Computed values

compound, symmetry, case, theory, remark, result, experiment
In₂SbBi, I4̄2d, "(110) face, film 7.0 angstroms in thickness", HSE06, -, calculated lowest direct bandgap 0.736 eV, -
ZnTe, P6₄22, -, PBEsol, -, a-axis length 4.262 angstrom; unit cell dimension c 9.577 angstrom, -
CsAcS₂, R3̄m, "(112̄0) face, film 4.4 angstroms in thickness", HLE17, -, E_vac − E_VBM 5.46 eV, -
Mg₃HfNi₄, P4/mmm, "(110) face, film 8.7 angstroms in thickness", GAM, -, WF 3.78 eV, -
AgAsO₃, C2/m, -, r2SCAN, -, CBM effective mass 0.27 m₀, -
Hg₃STe₂, Cmc2₁, "(010) face, film 7.7 angstroms in thickness", r2SCAN, -, surface formation energy 0.13 J/m2, -
TiPtS₃Te, P3m1, -, LDA, -, D(E) averaged from about 0.4 eV below to about 0.4 eV above E_F 0.489 states/eV per atom, -
TiGeO₄, Cm, "neutral titanium self-interstitial, 36 atoms per supercell", PBEsol0, -, calculated largest gap near E_F 2.197 eV; calculated gap between the highest occupied and lowest unoccupied levels 1.854 eV, -
wolframite-type MgWO₄, P2/c, "cobalt at the tungsten position, 12.5% Co doping", r2SCAN, doubtful, calculated largest gap near E_F 0.841 eV, "undoped MgWO4 (wolframite, P2/c): band gap 4.06 eV (direct, optical absorption)"
TaRh, P2₁/m, "tungsten at the tantalum position, on 1 of 16 sublattice sites", PBEsol, -, D(E) averaged from about 0.4 eV below to about 0.4 eV above E_F 0.755 states/eV per atom, -
FrLiZnSe₂, I4̄m2, -, r2SCAN, -, atomic volume 26.7 A^3/atom, -
Ga5NPAs3, Cm, -, PBEsol, without LO-TO splitting, ω_max(Γ) 562 1/cm, -
Sc3Ir2Ga3, P31m, "Lu substituting for Sc, 1 in 9", r²SCAN+SOC, -, D(E) averaged from about 0.4 eV below to about 0.4 eV above E_F 0.581 states/eV per atom, -
Au₃In₄Sn₂, I4̄m2, "(100) face, film 9.3 angstroms in thickness", PBEsol+D3(BJ), doubtful: it includes the strain energy of another functional's geometry, surface formation energy 1.05 J/m2, -
GdZnSn₂, P4/nmm, -, r2SCAN, -, D(E) averaged from about 0.2 eV below to about 0.2 eV above E_F 0.380 states/eV per atom; DOS spin polarization near E_F -10.82 %; maximum atom-resolved spin moment 6.838 μ_B, -
Nb₄V₂C₃, -, "(101̄0) slab, t_film ≈ 9 Å, surface ∥ parent {11-20}_hex", HSE06, -, WF 3.28 eV, -
VMoSi, -, "(101̄0) slab, ~12 Å thick, indexed on the ordered crystal's axes", PBEsol, -, a-axis length 3.191 angstrom; cell length b 6.627 angstrom; average nearest-neighbor distance ⟨d_NN⟩ 2.451 angstrom; thickness excluding van der Waals radii 9.788 angstrom, -
Zr5Zn, P4/mmm, "In substituting for Zn, 25% In", optB86b-vdW, -, D(E) averaged from about 0.4 eV below to about 0.4 eV above E_F 1.208 states/eV per atom, -
Y₂LuAlO₆, R3̄, "scandium at the yttrium position, on 1 of 8 sublattice sites", DD-r²SCANH, -, calculated largest gap near E_F 7.055 eV; calculated gap between the highest occupied and lowest unoccupied levels 7.055 eV, -
CsLaTe₂, R3̄m, "(112̄0) face, film 11.7 angstroms in thickness", r²SCAN+D3(BJ)-ATM, -, surface formation energy 0.52 J/m2, -
Cu3AsS4, I-42m, "Se substituting for Cu (site 1 of 2), 1 in 12", PBEsol, -, substitutional energy 2.04 eV, -
Co3NiSiGe, Pmn21, "neutral Ni-on-Co antisite (next to 5 Co, 3 Ge, 3 Ni and 2 Si), 24-atom cell", HSE06, -, D(E) averaged from about 0.4 eV below to about 0.4 eV above E_F 0.228 states/eV per atom; DOS spin polarization near E_F -0.53 %; total magnetic moment per cell 14.85 μ_B; maximum atom-resolved spin moment 1.705 μ_B, -
Ta₃Al₂C, P4₁32, "gallium at the aluminum position, on 1 of 8 sublattice sites", PBEsol, -, substitutional energy 0.09 eV, -
Li₃YAs₂, P3̄m1, "(101̄0) face, film 10.9 angstroms in thickness", HSE06, -, conduction band minimum below the vacuum level 3.48 eV, -